Computed values

formula & case & functional & remark & ²⁹Si Fermi contact term [MHz] & ²⁹Si dipolar hyperfine coupling T (A∥ = a_iso + 2T) [MHz] \\
\hline
4H-carborundum & F_i–Sc_Si complex, 4H polytype, charge +1, spin 1/2, on the quasi-cubic site of Si, about Cs symmetry, nucleus: Si with 4 C at 1.84 to 1.97 Å and 1 Sc at 2.60 Å, 1.88 Å from the atom with the most spin & HSE06 & the isotropic part lacks core polarization & 21.0 & -1.24 \\